- defect complex V_O + 2 H near the heterointerface of an amorphous HfO2 film on amorphous SiO2, 1.2 Å into the amorphous HfO2 from interface 1: r2SCAN meta-GGA (remark: one site in one model; shallow levels aren't counted; the passivant doesn't stay bonded at the defect) stable charge with the Fermi level at the VBM of amorphous HfO2 4 e, stable charge with the Fermi level at the CBM of amorphous HfO2 0.00 e